Calculated properties

Within AM05, the neutral tin vacancy (site 2 of 2) in trigonal ordered Ge0.75Sn0.25 [P3m1, trigonal] (32 atoms per supercell) is found to have a DOS near EF (about ±0.4 eV) of 0.252 states/eV per atom.
Cl substituting for C in Ca2Si3C [R32] (1 in 4) was studied in PBEsol, where its DOS near EF (about ±0.4 eV) equals 0.342 states/eV per atom.